First-principles data

Formula & Symmetry & Case & Theory & Remark & Result \\
\hline
AgCu2Al4 & Cmmm & on the lattice of RhCu2Al4 & DFT-LDA & - & N(E) within ~0.2 eV of EF 0.280 states/eV per atom \\
CuBa₂Cl₆ & I4/mmm & - & OFR2 & - & N(E) within ~0.2 eV of EF 0.330 states/eV per atom \\
Cr₃V₃Ge₂ & R32 & +1.6% biaxial strain in the (0001) plane & revTPSS & - & N(E) within ~0.2 eV of EF 0.514 states/eV per atom \\
BiSn₄Ca₂Sb₃ & Pm & - & HSE & - & N(E) within ~0.2 eV of EF 0.291 states/eV per atom \\
In₂Fe & Fddd & - & r²SCAN & not the ground state & N(E) within ~0.2 eV of EF 0.539 states/eV per atom; spin polarisation of the electronic states near the Fermi level -30.42 %; max. atomic spin moment ms 2.550 μ_B \\
PtAu2AgIn2 & R3m & at 3 GPa & r²SCAN+SOC & - & N(E) within ~0.2 eV of EF 0.369 states/eV per atom \\
nickel trialuminide & Pmmm & -1.6% biaxial strain in the (001) plane & DFT-LDA & - & N(E) within ~0.2 eV of EF 0.371 states/eV per atom; average Fermi velocity 8.035 10⁵ m/s; mean biaxial stress (tension positive) -1.991 GPa \\
AuGeSb & F-43m & - & DFT-LDA & - & N(E) within ~0.2 eV of EF 0.285 states/eV per atom; average Fermi velocity 7.778 10⁵ m/s \\